Simulation summary

LuScPd in Pnma, No. 62 by r2SCAN → q_Bader(Pd) -2.75 e
ScPdZn in Cmcm by r2SCAN → q_Bader(Pd) -1.47 e
SrCaPd in F-43m, No. 216 by r2SCAN → q_Bader(Pd) -2.40 e